{"formula": "hydrogenated amorphous silicon, with 10% H (modelled as H12Si108)", "case": "reaction Si-H + HBr → Si-Br + H2 of one molecule with one Si-H bond, lowest found in a search over such bonds", "xc": "PBE0-D3(BJ) on r2SCAN+rVV10 geometries", "remark": "the same calculation in r2SCAN+rVV10 missed its lab check on reaction energies; a learned potential made the glass; some cells of the glass have a lower form", "reaction energy (from the free gas and the empty glass, with the by-product removed to the gas, negative if favourable) [eV]": -1.07}
{"formula": "substitutional V on the Zr site in amorphous Ru50Zr50", "case": "site average", "xc": "DFT (r2SCAN)", "remark": "not checked against measurements; a learned potential made the glass; only 1 site gave a value", "substitution energy (against bulk V and bulk Zr) [eV]": 1.16}
{"formula": "amorphous In-Ga-Zn oxide (In:Ga:Zn = 2:1:3)", "case": "O atom (bonded to 1 In, 2 Ga and 1 Zn; 3.05 Å from the defect) at an O vacancy (charge 0; the missing O was bonded to 3 In; nearest metals In at 1.9 Å, In at 2.0 Å, In at 2.6 Å, Ga at 2.7 Å and Ga at 3.2 Å)", "xc": "LAK on r2SCAN geometries", "remark": "such values missed their lab check; a learned potential made the glass", "quadrupole coupling C_Q of ¹⁷O [MHz]": -1.97}
{"formula": "unsupported (0001) film of hexagonal (P-3m1) La2O3, 6 cation layers thick", "case": "Miller indices w.r.t. a = 3.9, b = 3.9, c = 6.1 Å, 2 by 2 supercell, clean, 1 Al_La per 53 Å², dopants in the middle of the film", "xc": "r2SCAN+rVV10", "remark": "not checked against measurements", "mean effective coordination number of Al": 4.0, "mean bond length of Al [Å]": 1.812, "mean Bader charge of Al [e]": 2.46, "mean change in the bond vectors far from the dopants [Å]": 0.12}
{"formula": "monoclinic ZrO2(-111) hydroxylated to 4.5 bridged OH groups/nm²", "case": "surface O atom (bonded to H and Zr, and to Hf of the adsorbate; 0.9 Å above the adsorbate-free surface's top heavy atom) beside intact adsorbed HfBr4, at a coverage of 0.75/nm²", "xc": "HSE06 ΔSCF on r2SCAN+rVV10 geometries", "remark": "its lab check passed, but had no case like this; a bond of the surface opens", "core-level O 1s binding energy (from the vacuum level of the adsorbate-free surface, calibrated to one measured line) [eV]": 536.51, "core-level O 1s binding-energy shift (relative to the substrate's own line) [eV]": 1.88}
{"formula": "non-crystalline Ta2O5 carrying 4.7 OH per nm² of surface", "case": "surface Ta atom (bonded to 5 O, and to S of the adsorbate; 3.8 Å below the adsorbate-free surface's top heavy atom) beside intact adsorbed EtSH, at a coverage of 0.79/nm²", "xc": "r2SCAN ΔSCF on r2SCAN+rVV10 geometries", "remark": "its lab check passed, but had no case like this; one small patch, and a learned potential made the glass; the surface is metastable, as it has a lower form; less sure for a transition metal in a compound", "core-level Ta 4f7/2 binding-energy shift (relative to the substrate's own line) [eV]": -0.34, "initial-state part of the Ta 4f7/2 shift (relative to the substrate's own line) [eV]": -0.29, "final-state (screening) part of the Ta 4f7/2 shift (relative to the substrate's own line) [eV]": -0.05}
{"formula": "α-quartz GeO2", "sg": "P3121", "case": "Hf on Ge's site next to N on O's site, charge +1, spin 1, about C1 symmetry, nucleus: Ge with 3 O at 1.73 Å and 1 N at 1.90 Å, 1.9 Å from the atom with the most spin", "xc": "DD-PBE0 on HSE06 geometries", "quadrupole coupling eQVzz/h of ⁷³Ge [MHz]": -21.2, "net spin on the atom (in its Voronoi cell) [electrons]": -0.001}
{"formula": "transition state for the protolysis reaction Al(CH3)2Cl + (CH3)2NNH2 → Al(CH3N(CH3)NH)(CH3)Cl + CH4 in the gas phase", "case": "S = 0 pathway", "xc": "ωB97X-D3(BJ)", "magnitude of the imaginary frequency [cm-1]": 1490, "Al-H distance (additional bond between the two reactants) [Å]": 1.78, "Al-H Mayer bond order (additional bond between the two reactants)": 0.18, "total Hirshfeld charge on the first reactant's atoms [e]": -0.06}
{"formula": "tetragonal SrTiO3", "case": "(Va(O) + Mg(Ti)) complex, charge +1, spin 1/2, on the O site with 4 Sr and 2 Ti at a mean 2.49 Å, about C1 symmetry, nucleus: O with 2 Ti at 1.90 to 2.05 Å and 2 Sr at 2.62 to 2.68 Å, 2.85 Å from the atom with the most spin", "xc": "r2SCAN on HSE06 geometries", "remark": "this charge is never the stable one; some of the distortion may be the host's own", "quadrupole coupling eQVzz/h of ¹⁷O [MHz]": -1.27, "net spin on the atom (in its Voronoi cell) [electrons]": 0.042}
{"formula": "amorphous-phase GeSe2", "case": "one H2O molecule, bottleneck geometry for a single cell: centre to nearest atom of the empty glass 1.84 Å, shortest guest–glass separation H···Se 2.30 Å", "xc": "transition-state theory on r2SCAN+rVV10", "remark": "not checked against measurements; a learned potential made the glass; a lower path may be missing; uncertain by an order of magnitude or more; a real film may be far more permeable", "log10 of the permeability in mol/(m s Pa) (that cell's, dilute gas, 200 °C)": -15.8, "log10 of the permeability in mol/(m s Pa) (that cell's, dilute gas, 400 °C)": -15.5}
{"formula": "one cesium atom on free-standing monolayer 1H-MoSe2 with a vacancy of one molybdenum and three of its selenium neighbours (cut from the upper face)", "xc": "r2SCAN+rVV10", "remark": "this method missed its lab check", "binding energy (at its deepest site, against the free atom, positive if bound) [eV]": 3.06, "energy relative to the free atom (at the transition state for passing through) [eV]": 1.06, "energy relative to bulk Cs (at its deepest site) [eV]": -2.29, "energy relative to bulk Cs (at the transition state for passing through) [eV]": 1.83, "energy relative to an adatom on the pristine sheet (at its deepest site) [eV]": -1.23, "energy relative to an adatom on the pristine sheet (at the transition state for passing through) [eV]": 2.89}
{"formula": "cubic diamond (C)", "case": "point defect Pt(C), charge -2, spin 1, about C3v symmetry, nucleus: C with 4 C at 1.54 to 1.56 Å, 2.98 Å from the atom with the most spin, mean of 3 alike", "xc": "r2SCAN on HSE06 geometries", "remark": "the ground state is unsure; in a test radical the isotropic part was over 25% off the all-electron value", "isotropic ¹³C hyperfine coupling a [MHz]": 6.36, "axial ¹³C hyperfine coupling b (A∥ = a + 2b) [MHz]": -0.48}